Compound, Symmetry, Theory, Result
DyAgGe, "P-62m, no. 189", r²SCAN, absorptive part of the interband relative permittivity at 0.5 eV 15; absorptive part of the interband relative permittivity at 0.75 eV 13; absorptive part of the interband relative permittivity at 1 eV 20; absorptive part of the interband relative permittivity at 1.25 eV 23; absorptive part of the interband relative permittivity at 1.5 eV 22; absorptive part of the interband relative permittivity at 2 eV 18
Y2SnAs, "R-3m, no. 166", r2SCAN+rVV10, absorptive part of the interband relative permittivity at 0.5 eV 4.6; absorptive part of the interband relative permittivity at 0.75 eV 28; absorptive part of the interband relative permittivity at 1 eV 28; absorptive part of the interband relative permittivity at 1.25 eV 15; absorptive part of the interband relative permittivity at 1.5 eV 13; absorptive part of the interband relative permittivity at 2 eV 9.8
Ba2SnGe, Amm2, r²SCAN, absorptive part of the interband relative permittivity at 3 eV 14; absorptive part of the interband relative permittivity at 5 eV 5.4
Ba4Bi3InO12, "Im-3m, no. 229", r²SCAN, absorptive part of the interband relative permittivity at 3 eV 2.0; absorptive part of the interband relative permittivity at 5 eV 2.6
Sr5Ca2Sn3N2, Cmmm, r²SCAN, absorptive part of the interband relative permittivity at 3 eV 12; absorptive part of the interband relative permittivity at 5 eV 4.6
Fe13Si3, "Pm-3m, no. 221", r²SCAN, absorptive part of the interband relative permittivity at 3 eV 13; absorptive part of the interband relative permittivity at 5 eV 6.1
Pd2CuAl, "I4/mmm, no. 139", r²SCAN, absorptive part of the interband relative permittivity at 3 eV 8.1; absorptive part of the interband relative permittivity at 5 eV 5.6
ScMgZrZn, "P4mm, no. 99", r²SCAN, absorptive part of the interband relative permittivity at 3 eV 11; absorptive part of the interband relative permittivity at 5 eV 5.3
Ti3VIr2, "P-3m1, no. 164", r²SCAN, absorptive part of the interband relative permittivity at 3 eV 19; absorptive part of the interband relative permittivity at 5 eV 14
ScIrGe, P4/nmm, r²SCAN, absorptive part of the interband relative permittivity at 0.5 eV 26; absorptive part of the interband relative permittivity at 0.75 eV 34; absorptive part of the interband relative permittivity at 1 eV 30; absorptive part of the interband relative permittivity at 1.25 eV 22; absorptive part of the interband relative permittivity at 1.5 eV 15; absorptive part of the interband relative permittivity at 2 eV 10
Ra4TeI5, "Immm, no. 71", r2SCAN+rVV10, absorptive part of the interband relative permittivity at 0.5 eV 0.51; absorptive part of the interband relative permittivity at 0.75 eV 1.6; absorptive part of the interband relative permittivity at 1 eV 6.3; absorptive part of the interband relative permittivity at 1.25 eV 1.5; absorptive part of the interband relative permittivity at 1.5 eV 0.65; absorptive part of the interband relative permittivity at 2 eV 0.27
Sc4Ru2RhGa, "R-3m, no. 166", r²SCAN, absorptive part of the interband relative permittivity at 0.5 eV 58; absorptive part of the interband relative permittivity at 0.75 eV 64; absorptive part of the interband relative permittivity at 1 eV 58; absorptive part of the interband relative permittivity at 1.25 eV 28; absorptive part of the interband relative permittivity at 1.5 eV 18; absorptive part of the interband relative permittivity at 2 eV 12
dysprosium disulfide (DyS2), "P4/nmm, no. 129", r²SCAN, absorptive part of the interband relative permittivity at 3 eV 1.2; absorptive part of the interband relative permittivity at 5 eV 8.7
ScRu3C, Pm-3m, r²SCAN, absorptive part of the interband relative permittivity at 3 eV 33; absorptive part of the interband relative permittivity at 5 eV 10
Pd2GaAl2, "P-3m1, no. 164", r²SCAN, absorptive part of the interband relative permittivity at 3 eV 9.7; absorptive part of the interband relative permittivity at 5 eV 6.3
Hf5Ge3B, "P6_3/mcm, no. 193", r²SCAN, absorptive part of the interband relative permittivity at 0.5 eV 67; absorptive part of the interband relative permittivity at 0.75 eV 26; absorptive part of the interband relative permittivity at 1 eV 18; absorptive part of the interband relative permittivity at 1.25 eV 19; absorptive part of the interband relative permittivity at 1.5 eV 16; absorptive part of the interband relative permittivity at 2 eV 15